In the lab, Bi (amorphous) shows an electron–phonon coupling constant of 2.46 (tunnelling). With linear response in r²SCAN, we obtain for elemental bismuth in P3̄m1 a r2SCAN electron-phonon coupling strength of 0.16.

Calculations on Nb₄SiC₃ in P6₃/mmc with linear response in r²SCAN yield a r2SCAN electron-phonon coupling strength of 0.83.

With linear response in r²SCAN, we obtain for TcRu₃ in P6̄m2 a r2SCAN electron-phonon coupling strength of 0.57.